First-principles data

## CoAu2In2 (space group P3m1)
HSE06 results
remark: doubtful; without LO-TO splitting
highest zone-center phonon frequency: 185 cm⁻¹

## NaKAuAs (space group Ama2)
HSEsol+SOC results
remark: without LO-TO splitting
highest zone-center phonon frequency: 232 cm⁻¹

## WVSi4 (space group P4/nmm)
PET-OMat-S (machine-learned potential) results
remark: without LO-TO splitting
highest zone-center phonon frequency: 407 cm⁻¹

## MnInNO (space group Pmc21), with the lattice vectors of MgInNO
PBEsol results
remark: without LO-TO splitting
highest zone-center phonon frequency: 512 cm⁻¹

## Ni3Ag2Bi (space group P-6m2)
SevenNet-0 (machine-learned potential) results
remark: without LO-TO splitting
highest zone-center phonon frequency: 218 cm⁻¹

## CaN2Cl2 (space group C2/m), +1.6% (001) biaxial strain
rVV10 results
remark: without LO-TO splitting
highest zone-center phonon frequency: 2311 cm⁻¹

## Na2Ga2OSe3 (space group C2)
MACE-MPA-0+D3(BJ) (machine-learned potential) results
remark: without LO-TO splitting
highest zone-center phonon frequency: 598 cm⁻¹

## BaPdBiO6 (space group P312)
r²SCAN results
remark: without LO-TO splitting
highest zone-center phonon frequency: 600 cm⁻¹

## ordered In0.5Al0.5P0.5Sb0.5 (space group Pmm2), with the lattice vectors of InGaPSb
PBEsol results
remark: without LO-TO splitting
highest zone-center phonon frequency: 379 cm⁻¹

## Zr2Ir3In2 (space group R-3m)
PET-OMat-S (machine-learned potential) results
remark: without LO-TO splitting
highest zone-center phonon frequency: 199 cm⁻¹

## CaPb2SnTe4 (space group P2/m), +1.2% uniaxial deformation along [001]
PBEsol results
remark: without LO-TO splitting
highest zone-center phonon frequency: 170 cm⁻¹

## ZrAuBr6 (space group P-1)
rVV10 results
remark: without LO-TO splitting
highest zone-center phonon frequency: 228 cm⁻¹

## HfGeO4 (space group Cmmm), +1% biaxial strain in the (001) plane
PBEsol results
remark: without LO-TO splitting
highest zone-center phonon frequency: 778 cm⁻¹

## MoSeTe (space group P-3m1)
r²SCAN+rVV10 results
remark: without LO-TO splitting
highest zone-center phonon frequency: 295 cm⁻¹

## MnPd2 (space group Immm)
HSE06 results
remark: not the ground state; without LO-TO splitting
highest zone-center phonon frequency: 198 cm⁻¹

## Ca3SnTe4 (space group I-42m)
PET-OMAD-S (machine-learned potential) results
remark: without LO-TO splitting
highest zone-center phonon frequency: 187 cm⁻¹